First-principles data

DFT-HSE06 gives Lu substituting for W in WAl5 [P6322] (1 in 8) a D(E) averaged from about 0.4 eV below to about 0.4 eV above E_F of 0.185 states/eV per atom.
DFT-r2SCAN gives a neutral In interstitial in SrMg6In6 [C2/m] (26-atom cell) a D(E) averaged from about 0.4 eV below to about 0.4 eV above E_F of 0.333 states/eV per atom.
PET-MAD-S 1.6 (machine-learned potential) gives a (101̄1) slab of Ag₃Pt₂ [#166] (7.2 Å thick) a surface energy γ of 1.43 J m-2.
TM gives a neutral missing Pt atom in Cu₅AuPt₂ [#139] (relative to the pure elements, supercell of 32 atoms) (remark: doubtful: it includes the strain energy of another functional's geometry) an energy of formation of 2.09 eV.
DFT-r2SCAN gives a (0001) slab of Sn₂V [#181] (7.3 Å thick) (remark: doubtful) a vacuum work function of 4.27 eV.
DFT-PBEsol gives Ga₂PdSc₃ [#123] an elastic modulus C33 of 121.2 GPa, an elastic modulus C44 of 63.59 GPa, a ν_VRH of 0.309, a polycrystalline longitudinal sound velocity of 5.095 km/s, a polycrystalline shear wave velocity of 2.678 km/s and a Debye temperature Θ_D from the average sound velocity of 340.7 K.
DD-r²SCANH gives V substituting for Ge in Tl2GeSe3 [P-1] (1 in 6) a calculated largest energy gap near the Fermi level of 2.080 eV, a calculated ε(lowest unoccupied) − ε(highest occupied) of 2.080 eV, a net spin magnetization integrated over the cell of 1 μ_B and a max. atomic spin moment m_s of 1.136 μ_B. In the lab, undoped Tl2GeSe3 (triclinic, P-1) shows a band gap of 1.7 eV.
DFT-PBEsol predicts that Ag2Cu2In [R-3m] has a D(E) averaged from about 0.2 eV below to about 0.2 eV above E_F of 0.285 states/eV per atom.